DFT results

Task: estimate the r2SCAN+rVV10 result for LiOsWO6 (lithium osmium tungsten oxide) [P21/c].
Answer: largest atomic magnetic moment 0.75 Bohr magnetons, spontaneous magnetization 0.00 T and min(E_non-FM) − E_FM -104 meV per magnetic atom

Q: What does r2SCAN+U give for SrCo(TeO3)2 [P21/c] (remark: the magnetic order is undecided)?
A: The largest atomic magnetic moment is 2.64 Bohr magnetons, the spontaneous magnetization is 0.24 T and the min(E_non-FM) − E_FM is 0.0 meV per magnetic atom.

Task: estimate the r2SCAN meta-GGA result for U4P5S3 [I4mm] (remark: the magnetic order is undecided).
Answer: net magnetization 0.81 Bohr magnetons per atom

Task: estimate the r2SCAN+D4 result for Si3H7O2(OH) [P1].
Answer: atomic volume 12.0 Å³ per atom

Task: estimate the r2SCAN meta-GGA result for the Tc-Al compound TcAl2 [Cmcm].
Answer: ΔH_f -0.52 eV per atom

Q: What does r2SCAN meta-GGA give for NaIO4 [P2/c]?
A: The ΔH_f is -0.69 eV per atom.
As measured, NaIO4 (I41/a) has a formation enthalpy of -429.28 kJ/mol, or -0.74153 eV/atom (298 K).

Q: What does r2SCAN meta-GGA give for NbFeSb half-Heusler?
A: The low-frequency dielectric constant is 40.9.

Task: estimate the DFT (PBE) result for the Mn-Rh-Be compound MnRh2Be [P4/mmm].
Answer: atomic volume 12.1 Å³ per atom

Task: estimate the r2SCAN meta-GGA result for Cu3SbS3 [R-3].
Answer: high-frequency dielectric constant ε_∞ (r2SCAN) 9.64

Task: estimate the r2SCAN meta-GGA result for LaFeAs2 [P21/m].
Answer: crystal density 6.78 g/cm^3, decomposition energy (negative if stable) 40 meV per atom, cohesive energy per atom 4.52 eV per atom and D(E_F) 0.25 per eV per atom

Q: What does HSE06 hybrid DFT give for AgMnF3 (silver manganese fluoride) [Pm-3m]?
A: The calculated energy band gap is 1.52 eV.

Q: What does r2SCAN meta-GGA give for Na3Ba2V2Se8 (sodium barium vanadium selenide) [P-4]?
A: The largest atomic magnetic moment is 0.93 Bohr magnetons, the spontaneous magnetization is 0.00 T and the min(E_non-FM) − E_FM is -1 meV per magnetic atom.

Task: estimate the HSE06 hybrid DFT result for ThSiO4 [I41/a].
Answer: calculated energy band gap 6.76 eV

Q: What does PBEsol+U+V give for α-Fe2O3 (element: Fe)?
A: The average U value from linear response theory is 6.19 eV, the metal–ligand Hubbard ⟨V⟩ (LR) is 1.06 eV and the d character of the VBM (PBEsol+U+V) is 16 %.

Q: What does HSE06 under pressure (with r2SCAN's cells and pressures) give for CsKTe [Pbca]?
A: The dE_g/d ln V of the lowest direct gap (HSE06) is -1.53 eV.

Task: estimate the r2SCAN+rVV10 result for PbGaTaO6 (lead gallium tantalum oxide) [P312].
Answer: net magnetization 0.00 Bohr magnetons per atom